{"compound": "monoclinic PdNiSi₂(001)", "space_group": "P2₁/m, No. 11", "system": "17.5 Å slab", "method": "DFT (PBEsol)", "electronic DOS in a window of about ±0.2 eV centered on the Fermi energy [states/eV per atom]": 0.379}
{"compound": "RuPt", "space_group": "P-6m2", "system": "(11-20) surface, 9.6 Å film", "method": "PBEsol+SOC", "remark": "doubtful", "electronic DOS in a window of about ±0.2 eV centered on the Fermi energy [states/eV per atom]": 1.538}